Sr6Mn2Fe2O13 (space group Cmmm) / r²SCAN+U / B$_{0}$: 134 GPa